First-principles data

| Formula | Case | Functional | Remark | Result |
|---|---|---|---|---|
| clean Si(001)-(2×1) with rebonded SB steps | reaction H2O(g) → OH* + H* (dissociative adsorption) at the two atoms of the upper terrace's last dimer (bare Si and bare Si), cell cross-section 4.73 nm² parallel to the surface | transition-state theory on HSE06-D3(BJ)//r²SCAN+rVV10 | r2SCAN+rVV10 missed its lab check on barriers; the steps were kept buckled, though a level form with spins is lower in some methods | log10(k/s⁻¹) from the adsorbed state at 1000 °C 11.1 |
| rebonded SB step model of otherwise clean Si(001)-(2 × 1) | reaction H* + H* → H2(g) (recombinative desorption) at the two atoms of the upper terrace's last dimer (Si-H and Ge-H), cell cross-section 4.73 nm² parallel to the surface | transition-state theory on RPBE//r²SCAN+rVV10 | r2SCAN+rVV10 missed its lab check on barriers; the steps were kept buckled, though a level form with spins is lower in some methods | log10 of the rate constant in s⁻¹ at 400 °C -0.6; log10 of the rate constant in s⁻¹ at 600 °C 2.6; log10 of the rate constant in s⁻¹ at 800 °C 4.7; log10 of the rate constant in s⁻¹ at 1000 °C 6.1 |